With r2SCAN+rVV10, we obtain for Cs3Mg2PaS6 (space group C2/m, no. 12) a hole effective mass along the b axis of 1.1 mₑ, a m* of holes at 14° from the normal to (100) of 1.7 mₑ and a mh* (14° from c) of 3.2 mₑ.
Calculations on Li2GeSe3 (space group Cc) with r2SCAN yield a ΔE_hull of 1 meV/atom, a cohesion energy of 3.34 eV/atom and a volumetric mass density of 3.78 g/cm³.
Calculations on N4O2Zr9 (space group P-3c1, no. 165) with r2SCAN yield a n(Zr 4d) per atom summed over filled states of 2.7, a centre of gravity of the occupied Zr 4d states with respect to the Fermi energy of -2.47 eV, a n(O 2p) per atom summed over filled states of 4.9, a centre of gravity of the occupied O 2p states with respect to the Fermi energy of -6.86 eV, a n(N 2p) per atom summed over filled states of 4.1 and a centre of gravity of the occupied N 2p states with respect to the Fermi energy of -4.85 eV.
With r2SCAN, we obtain for ThCr2Si2-type Co2NdSi2 (remark: metallic, and in good metals electrons carry most of the heat) a bulk-to-shear modulus ratio of 1.44, a speed of sound (longitudinal) of 6.27 km s⁻¹, a speed of sound (transverse waves) of 3.76 km s⁻¹, an average sound velocity of 4.16 km s⁻¹, a TD of 499 K and a theoretical minimum κL of 1.2 W/m-K.
Calculations on Ag5HgO6Sb (space group P-31c, no. 163) with r2SCAN yield a colour parameter L* of 56, a redness (a*) of -1, a color parameter b* of -1 and a CIELAB chroma of 1.
With r2SCAN, we obtain for Ag2Sn3Sr2 (space group Cmcm, no. 63) a dNN(Sn–Sn) of 2.82 Å, an Ag–Sn nearest-neighbor distance of 2.83 Å and a Sr–Sn nearest-neighbor distance of 3.41 Å.
With r2SCAN+rVV10, we obtain for C10H12CuN8O (space group P-1, no. 2) an O–H nearest-neighbor distance of 0.98 Å, a C–H nearest-neighbor distance of 1.08 Å, a dNN(N–N) of 1.15 Å, a C–N nearest-neighbor distance of 1.34 Å and a Cu–N nearest-neighbor distance of 1.99 Å.
Calculations on Fe3O8VZn2 (space group C2/m, no. 12) with r2SCAN+U yield an average QTAIM charge of Zn of 1.35 e, an average QTAIM charge of Fe of 1.91 e, an average QTAIM charge of V of 1.97 e and an average QTAIM charge of O of -1.30 e.
With r2SCAN, we obtain for Pt2Ag5Au5 (space group C2/m) a ΔHf of -0.05 eV/atom.
With r2SCAN, we obtain for Ge5La4Si2 (space group P2/m, no. 10) an imaginary part of the interband dielectric function at 3 eV of 15 and an imaginary part of the interband dielectric function at 5 eV of 8.1.
With r2SCAN+U, we obtain for Br2Cl4Cs2Np (space group I4/mmm, no. 139) a total magnetic moment per atom of 0.00 μ_B/atom.
Calculations on SrCaAuSi3 (space group Fmmm) with r2SCAN yield a dNN(Si–Si) of 2.35 Å, an Au–Si nearest-neighbor distance of 2.40 Å, a Sr–Si nearest-neighbor distance of 3.26 Å and a Ca–Au nearest-neighbor distance of 3.29 Å.
With r2SCAN shifted to the HSE06 gap, we obtain for Bi3NbO9Ti (space group P21, no. 4) a refractive index at 589 nm for light polarized nearly perpendicular to the ab plane of 2.42, a nb(589 nm) of 2.43 and an index of refraction at 5° to the a-axis for a wavelength of 589 nm of 2.48.
Calculations on MoS4W (space group Amm2, no. 38) with r2SCAN+rVV10 shifted to the HSE06 gap yield a computed absorption onset relative to the band gap of 0.62 eV, an E_onset (direct absorption, α = 10/μm) of 2.26 eV, a coefficient of direct absorption for 589 nm light of 0.00 per μm and a limiting efficiency of a 0.5-micrometre-thick solar cell based on the direct absorption spectrum of 12.7 %.
Calculations on beta-Cs2I4O11 with r2SCAN yield an electron effective mass along [100] of 1.4 mₑ, a conduction-band effective mass along b of 2.2 mₑ and an electron effective mass perpendicular to the ab plane of 15 mₑ.
With HSE06, we obtain for NTi2 (space group R-3m, no. 166) a magnitude of the largest Ti magnetic moment within atomic spheres of 0.33 Bohr magnetons.
Calculations on AgAu2Sc (space group Pmmn, no. 59) with r2SCAN yield a volume-specific absorption cross-section σ_abs/V of a small sphere in H₂O (400–700 nm) of 26 μm²/μm³ and a volume-specific absorption cross-section σ_abs/V of a small sphere in H₂O (700–1350 nm) of 4.8 μm²/μm³.
Calculations on Bi3InMo2O12 (space group C2/c) with r2SCAN yield an average QTAIM charge of Bi of 2.06 e, an average QTAIM charge of In of 1.98 e, an average QTAIM charge of Mo of 2.73 e and an average QTAIM charge of O of -1.13 e.
Calculations on Ca2N2Ni (space group C2/m, no. 12) with r2SCAN yield a stiffness matrix element C44 of 16.9 GPa, a stiffness matrix element C55 of 34.3 GPa, a stiffness matrix element C66 of 39.3 GPa, a stiffness matrix element C15 of 8.9 GPa, a stiffness matrix element C25 of -9.6 GPa and a stiffness matrix element C35 of 27.8 GPa.
With r2SCAN+U, we obtain for CoIrLaO6Ra (space group P1, no. 1) a computed energy gap of 0.16 eV.
Calculations on CaFePZn (space group P4/nmm, no. 129) with r2SCAN yield a principal EFG component Vzz at the Zn site of 1.92 ×10²¹ V/m², an electric field gradient asymmetry η at the zinc nucleus of 0.78, an absolute value of the nuclear quadrupole coupling constant of zinc of 5.65 MHz, a highest pure quadrupole resonance frequency of zinc of 1.55 MHz, a principal EFG component Vzz at the P site of 1.09 ×10²¹ V/m² and an electric field gradient asymmetry η at the phosphorus nucleus of 0.07.
Calculations on Ca2GeSi (space group P21/m, no. 11) with r2SCAN yield a stiffness matrix element C11 of 98.2 GPa, a stiffness matrix element C12 of 28.3 GPa, a stiffness matrix element C13 of 29.6 GPa, a stiffness matrix element C22 of 117 GPa, a stiffness matrix element C23 of 28.3 GPa and a stiffness matrix element C33 of 102 GPa.
With r2SCAN, we obtain for Mn5Si3 (space group I4mm, no. 107) a compression modulus of 120 GPa.
Calculations on As2MnMo (space group Pmn21, no. 31) with r2SCAN yield an absolute value of the nuclear quadrupole coupling constant of manganese of 15.0 MHz and a highest pure quadrupole resonance frequency of manganese of 4.39 MHz.